First-principles data

Formula  Symmetry  Functional  Atomic volume [Å³ per atom]
MgRa2F6  I4/mmm, tetragonal  r²SCAN  15.8
Mn2Ge  P63/mmc  GGA-PBEsol  12.1